r²SCAN run on HgPbP₂Se₆ in P1̄ finished: electronic permittivity = 7.71, lowest optical vibration at Γ = 24 cm⁻¹, highest vibration at Γ, with the longitudinal shift = 477 cm⁻¹
r²SCAN run on Cs2ZrS2Cl2 in I4/mmm finished: electronic permittivity = 4.79, lowest optical vibration = -43 cm⁻¹, highest vibration at Γ, with the longitudinal shift = 369 cm⁻¹, largest principal refractive index = 2.38, largest principal Born charge of Zr = 9.10 e
r²SCAN run on ScTeCl in P4₂/mmc finished: electronic permittivity = 6.36
r²SCAN run on thallium(I) perrhenate (TlReO₄) in P4̄ finished: electronic permittivity = 3.39, lowest optical vibration at Γ = 25 cm⁻¹, highest vibration at Γ, with the longitudinal shift = 988 cm⁻¹
r²SCAN run on thallous iodate (TlIO₃) in R3m finished: electronic permittivity = 4.27, lowest optical vibration at Γ = 42 cm⁻¹, highest vibration at Γ, with the longitudinal shift = 787 cm⁻¹, mean frequency of the polar vibrations = 46 cm⁻¹
r²SCAN run on KCa₄B₃O₉ in Ama2 finished: electronic permittivity = 2.99, lowest optical vibration = 57 cm⁻¹, highest vibration at Γ, with the longitudinal shift = 1376 cm⁻¹, polar coupling factor 1/ε∞ − 1/ε0 = 0.266
r²SCAN run on sodium aluminum fluoride (Na₃AlF₆) in Fm3̄m finished: electronic permittivity = 1.82
r²SCAN run on Rb3GaF6 in Fm-3m finished: electronic permittivity = 2.04, lowest optical vibration at Γ = -73 cm⁻¹, highest vibration at Γ, with the longitudinal shift = 552 cm⁻¹
r²SCAN run on ScCdCsSe₃ in Cmcm finished: electronic permittivity = 5.61, lowest optical vibration at Γ = 38 cm⁻¹, highest vibration at Γ, with the longitudinal shift = 261 cm⁻¹, mean frequency of the polar vibrations = 74 cm⁻¹
r²SCAN run on orthorhombic calcium tin oxide finished: electronic permittivity = 3.94, lowest optical vibration at Γ = 103 cm⁻¹, highest vibration at Γ, with the longitudinal shift = 726 cm⁻¹, mean frequency of the polar vibrations = 186 cm⁻¹
r²SCAN run on dithallium tritelluride (Tl₂Te₃) in Pnma finished: electronic permittivity = 16.61, lowest optical vibration at Γ = 11 cm⁻¹, highest vibration at Γ, with the longitudinal shift = 155 cm⁻¹
r²SCAN run on BaNaBO₃ in C2/m finished: electronic permittivity = 2.98
HSE06 run on PbBaF₄ in P4/mmm finished: electronic permittivity = 2.58, lowest optical vibration = -17 cm⁻¹, top vibration frequency = 332 cm⁻¹
r²SCAN run on vanadium dioxyfluoride (VO₂F) in Cc finished: electronic permittivity = 4.37
r²SCAN run on delafossite ScAgO₂ in R3̄m finished: electronic permittivity = 5.38, lowest optical vibration at Γ = 93 cm⁻¹, highest vibration at Γ, with the longitudinal shift = 689 cm⁻¹, mean frequency of the polar vibrations = 361 cm⁻¹
r²SCAN run on Na₂RbBN₂ in Immm finished: electronic permittivity = 3.31, lowest optical vibration at Γ = 106 cm⁻¹, highest vibration at Γ, with the longitudinal shift = 1748 cm⁻¹, mean frequency of the polar vibrations = 137 cm⁻¹